Computed values

- MgRhCu₂ (I-4m2, No. 119): r2SCAN hyperbolic bandwidth 0.00 eV, average interband contribution to Im(ε) in the 800–2500 nm range 23
- Al₂TeSeCl₂ (Cm, No. 8): r2SCAN+rVV10 normalized first moment of the occupied Se 4p projected density of states about the VBM -2.33 eV, electron occupation of the 3p subshell per chlorine atom 5.5, normalized first moment of the occupied Cl 3p projected density of states about the VBM -2.65 eV
- MgPd₄Au₃ (I4/mmm, No. 139): r2SCAN DOS(E_F) 0.35 per eV per atom
- KLiCrO₄ (Pna2₁, No. 33): r2SCAN E_f -2.15 eV per atom
- GaSiTe₄ (I-4, No. 82): r2SCAN+rVV10 average Bader charge of Ga 0.63 e, average Bader charge of Si 0.81 e, average Bader charge of Te -0.36 e
- NbWPd6 (Pmm2): r2SCAN reflectance at a wavelength of 450 nm 59 %, reflectance at a wavelength of 550 nm 59 %, reflectance at a wavelength of 633 nm 57 %, reflectance at a wavelength of 650 nm 58 %
- Mg₃Te₂Se (Cc, No. 9): r2SCAN+rVV10 electron density-of-states effective mass 0.20 m_e, electron effective density of states (Nc) at room temperature 2.3e+18 cm⁻³, gap to the next-higher conduction band 0.88 eV, effective mass (holes) 1.2 m_e, hole DOS effective mass 2.9 m_e, N_v at room temperature 1.2e+20 cm⁻³
- NaMgInBr₆ (P-31c, No. 163): r2SCAN+rVV10 E above hull 10 meV/atom, energy of cohesion 3.02 eV per atom, volumetric mass density 4.13 g/cm3
- Ca₂Ir₄Ga₃Sn (P-4m2, No. 115): r2SCAN modulus of rigidity 31.3 GPa, modulus of elasticity in tension 86.9 GPa, Poisson's ratio ν 0.39, volumetric mass density 10.3 g/cm3, hydrostatic bulk modulus 125 GPa, universal anisotropy index A^U 0.35
- UPdIn (P-62m, No. 189): r2SCAN bandgap calculated with spin–orbit coupling (SOC) 0.00 eV; vs experiment: band gap = 0 eV (ZrNiAl type, a metal, no gap)
- BaPdP₂O₇ (Pnma, No. 62): r2SCAN + SOC SOC-induced valence-band spin splitting 0.00 meV, linear spin-splitting coefficient for holes 0.00 eV Å, conduction band spin-splitting energy 0.00 meV, coefficient α of the linear-in-k spin splitting in the conduction band 0.00 eV Å
- Hf₂RuAu₆ (C2/m, No. 12): r2SCAN real part ε_1 of the complex permittivity for 633 nm light 5.9, imaginary part of the dielectric function at 633 nm 21
- BaMoF6 (R-3): r2SCAN+U magnetic moment 0.25 μ_B/atom
- La₂Pt₃Sn₅ (Cmc2₁, No. 36): r2SCAN E_f -0.87 eV per atom
- Y₃Co₆Sn₅ (Immm, No. 71): r2SCAN average Bader charge of Y 1.64 e, average Bader charge of Co -0.39 e, average Bader charge of Sn -0.52 e
- Nb₂Se₉ (C2/c, No. 15): r2SCAN+rVV10 electron occupation of the 4d subshell per niobium atom 4.1, normalized first moment of the occupied Nb 4d projected density of states about the VBM -2.69 eV, electron occupation of the 4p subshell per selenium atom 4.2, normalized first moment of the occupied Se 4p projected density of states about the VBM -3.35 eV